Computed values

compound  symmetry  system  method  shear modulus [GPa]  Young modulus [GPa]
Ti₂CuAlB₅  Cmcm  -  DFT (r2SCAN)  192  447
Pd₂HgSb₂  P2₁/m  -  r2SCAN+rVV10  20  54
CoPd₂Be₃  P4/mmm  -  DFT (r2SCAN)  114  286
ReTcCoP  I-4  -  DFT (r2SCAN)  94  251
AlMoO₄  C2/m  -  r2SCAN+U  66.4  178
BaP₃  C2/m  -  DFT (r2SCAN)  26  66
CsBaAg4  P6/mmm  no spin  DFT (r2SCAN)  11  30
Re₂NiOs  Ama2  -  DFT (r2SCAN)  183  471
CsSnI₃  Pnma  -  DFT (r2SCAN)  7  19
LiSi  I41/a  -  r2SCAN+rVV10  41  99
ReAlGe  P4/nmm  -  DFT (r2SCAN)  161  383
Ga₃IrSe₃  Pmn2₁  -  r2SCAN+rVV10  47  119
TiMnP  P6̄2m  -  DFT (PBE)  121.6  303
Rb2CdI4  Fd-3m  -  r2SCAN+rVV10  3  10
NaCaAs  Pnma  -  r2SCAN+rVV10  29  71
Ti2Ta3Al2C3  R-3m  -  DFT (r2SCAN)  132  322